Task: estimate the r2SCAN+U result for TiV3O9 [Cc].
Answer: bulk modulus 41 GPa

Q: What does r2SCAN give for the ThSi2-type yttrium disilicide (105) surface?
A: The surface energy is 0.56 J/m².

Q: What does r2SCAN give for ordered Hg0.5Zn0.5Te [P-4m2]?
A: The formation energy is -0.37 eV per atom.

Q: What does an estimate of Ce³⁺'s light (r2SCAN+U ΔSCF and a learned potential's force constants) give for barium pyroarsenate (Ba2As2O7) [P-1]?
A: The estimated Stokes shift of Ce³⁺ is 0.37 eV and the estimated width of each of Ce³⁺'s two emission bands at 300 K is 245 meV.

Task: estimate the r2SCAN result for ScMg2Zn [F-43m].
Answer: volume 19.6 Å³ per atom

Task: estimate the r2SCAN+rVV10 result for Ta3Al [Pm-3n].
Answer: density 13.72 g/cm³, energy above competing phases 78 meV/atom, cohesive energy 7.34 eV/atom and states at Fermi level 1.34 per eV per atom

Task: estimate the r2SCANh result for Bi3ScNb12O36 [Cm].
Answer: volume 12.5 Å³ per atom

Q: What does r2SCAN+rVV10 give for AuSnSb [P213] (spin-restricted)?
A: The formation energy is -0.11 eV per atom.

Task: estimate the r2SCAN+rVV10 result for ZnSn(BO3)2 [R-3].
Answer: depth of the self-trapped hole's level 1.41 eV and hole self-trapping energy 0.365 eV

Task: estimate the r2SCAN, against HSE06's band edges result for H in an interstitial position in dibarium trisilicate (Ba2Si3O8) [P21].
Answer: defect's donor level, below the conduction-band bottom 2.09 eV, defect's deepest level, from the nearer band edge 2.09 eV, defect's acceptor level, above the valence-band top 4.19 eV and formation energy of interstitial H⁺ at the valence-band top, from H2 gas -2.20 eV

Q: What does r2SCAN give for MnFe14Co [R3m]?
A: The net magnetic moment is 2.65 μB per atom.

Q: What does r2SCAN give for a dilute Cr solute in MgZr3N4 [I4/mmm]?
A: The heat of solution of Cr is -0.10 eV, the heat of solution of Cr at saturation is 0.59 eV and the change of volume by one atom of Cr is -2.1 Å³.

Q: What does r2SCAN give for MnOs3 [Pmmm]?
A: The largest atomic moment is 3.10 μB, the magnetisation is 0.00 T, the size of the spin polarisation at Fermi level is 0.00 % and the lead of parallel spins over the best other order is -204 meV per magnetic atom.

Task: estimate the r2SCAN result for the Rh3Sb2 (10-10) surface [P-6m2].
Answer: surface energy 1.13 J/m²

Q: What does the study of a defect (r2SCAN+rVV10, against HSE06's band edges) give for C in an interstitial position in Cu2HgSiTe2Se2 [C2]?
A: The defect's formation energy in mid-gap, under the growth that favours it is 3.87 eV and the interstitial's formation energy in mid-gap, from its element is 3.55 eV.

Q: What does SCAN give for SrHfO3 [Pnma]?
A: The volume is 13.5 Å³ per atom.